{"compound": "rhombohedral BiFeO3", "space_group": "R3c", "system": "neutral Bi vacancy, 30-atom cell", "method": "DFT-r2SCAN", "net spin magnetization integrated over the cell [μB]": 1, "maximum local spin moment [μB]": 3.958}
{"compound": "cubic AgCo₃", "space_group": "Pm3̄m, cubic", "system": "(111) facet, film thickness 6.4 Å", "method": "DFT-PBE", "mean nearest-neighbor separation [Å]": 2.469, "film thickness measured between the outermost atomic centers [Å]": 4.678, "minimum interatomic distance [Å]": 2.392}